First-principles data

formula & symmetry & case & theory & remark & result \\
\hline
Al3 Ti1 & I4/mmm, no. 139 & gallium diffusion by exchange with a vacancy, on Al's site, paired with a vacancy of Al & RPBE on r²SCAN geometries & not checked against measurements; an upper bound; activation energies built on it missed their lab check & migration barrier (within the (001) plane) 0.86 eV; upper bound on the migration barrier (in all three dimensions) 1.14 eV; top of the highest hop in which the guest moves (above the lowest guest-vacancy pair) 0.69 eV \\
vacancy-compensated Sc-doped Pca2₁ ZrO$_2$, Sc on 18.8% of cation sites and vacancies on 4.69% of O sites & - & stress-free, one quasi-random Zr26Sc6O61 cell, single domain, axis 1 the long one and 3 along the polarization as counted from fluorite & r2SCAN meta-GGA & not checked against measurements; a more distorted form of the stress-free polar phase is lower & elastic constant C11 275 GPa; elastic constant C22 372 GPa; elastic constant C33 387 GPa; elastic constant C23 124 GPa; elastic constant C13 89 GPa; elastic constant C12 126 GPa \\
Mn_3/α-cristobalite SiO$_2$(101) with 4.9 single Si–OH groups per nm² & - & unreacted with the surface & rev-vdW-DF2 & the same calculation in r2SCAN+rVV10 missed its lab check; rests on an intact structure that is metastable against reacting with the surface & energy of the heaped or upright form less the flat-lying form 0.17 eV \\
metal-ferroelectric-metal stack of (111)-oriented Pca2_1 Hf$_{0.5}$Zr$_{0.5}$O$_2$ and Pt(111) electrodes at zero bias & - & 6 cation planes thick, ordered alloy, fcc Pt strained to fit the film, abrupt single-domain model, polarization counted from cubic fluorite, polarized from bottom to top, with one O vacancy just above cation plane 1 from the bottom (by its place in the cubic fluorite), on a site that is fourfold in the bulk, one per 45 Å², neutral cell & r²SCAN+rVV10 & not checked against measurements; an electrode reconstructed & vacancy formation energy (relative to O2 at 0 K, uncorrected) 3.72 eV; number of electrons that the defect gives the bottom electrode's own atoms (Bader) 0.91; number of electrons that the defect gives the top electrode's own atoms (Bader) -0.01 \\
gas-phase ion-pair formation e⁻ + Nb(NEt2)2 → Nb(NEt2)⁻ + NEt2⁺ (rearranged) + e⁻ & - & - & ωB97M-V//ωB97X-D3(BJ) & not checked against measurements & thermochemical threshold energy at 0 K 8.16 eV \\
amorphous oxide with a metal composition of In:Ga:Zn = 4:2:3 & - & O atom (bonded to 1 In, 1 Ga and 1 Zn at 1.95 to 2.11 Å), defect-free, quenched sample 1 & LAK on r²SCAN geometries & such values missed their lab check; a learned potential made the glass & quadrupole coupling C_Q of ¹⁷O 4.03 MHz \\
free-standing (101) slab of polar orthorhombic (Pca21) HfO$_2$ with 8 cation layers & - & polar axis c, at -1.5% biaxial strain, bare, faces named by its polarization as cut & r²SCAN+rVV10 & this method missed its lab check; the film left that phase as it relaxed, and what it became depends on the search & change from the bulk in the spacing between cation layers 1 and 2 (counted from the polarization's positive face) -9.2 %; change from the bulk in the spacing between cation layers 2 and 3 (counted from the polarization's positive face) 8.1 %; change from the bulk in the spacing between cation layers 3 and 4 (counted from the polarization's positive face) 8.6 %; change from the bulk in the spacing between cation layers 4 and 5 (counted from the polarization's positive face) 5.2 %; change from the bulk in the spacing between cation layers 5 and 6 (counted from the polarization's positive face) 8.6 %; change from the bulk in the spacing between cation layers 6 and 7 (counted from the polarization's positive face) 8.1 % \\
alpha-Al$_2$O$_3$ & R-3c, no. 167 & point defect N$_\text{i}$, charge -3, no free-carrier scattering, averaged over directions & PBEsol (partly with r²SCAN force constants) + T-matrix and Boltzmann transport & the same calculation in r2SCAN missed its lab check on dopants that give free carriers; the defect's scattering is probably a little low & threshold defect concentration (lowering the lattice thermal conductivity at 300 K by 10%) 2.5e+19 cm⁻³; threshold defect concentration (lowering the lattice thermal conductivity at 300 K by 50%) 4.7e+20 cm⁻³ \\
m-phase ZrO$_2$ (space group P21/c) with 12.5% Ce on the cation sublattice in a clustered, adjacent-site configuration & - & stress-free, Zr28Ce4O64 cell & r²SCAN+rVV10 & not checked against measurements & mean optical permittivity 5.12 \\
post-reaction complex for the gas-phase ligand metathesis TiBr$_4$ + Al(C$_2$H$_5$)$_3$ → Ti(C$_2$H$_5$)Br$_3$ + Al(C$_2$H$_5$)$_2$Br & - & singlet & ωB97X-D3(BJ) & - & entropy at 298 K and 1 bar relative to the separated reactants -163.8 J/(mol K); Br-Al distance (additional bond between the two reactants) 2.43 Å; Br-Al Mayer bond order (additional bond between the two reactants) 0.61; total Hirshfeld charge on the first reactant's atoms -0.04 e \\
gas-phase reaction SiHBr3 → SiBr2 + HBr & - & - & optB88-vdW//PBE0-D3(BJ) & not checked against measurements & reaction enthalpy at 298 K 194.8 kJ/mol \\
surface reaction C$_2$H$_5$_ads → CH$_3$CH_ads + H_ads on tetragonal MoSi$_2$(110) terminated by both Mo and Si atoms & - & - & rev-vdW-DF2 & this method missed its lab check & activation barrier from the adsorbed reactant 0.50 eV \\